* B19 TiPd (space group Pmma), (001) surface: DFT-r2SCAN (remark: on (001), O next to Ti, H to Pd and Ti) energy of H2O's fragments side by side in r2SCAN -2.37 eV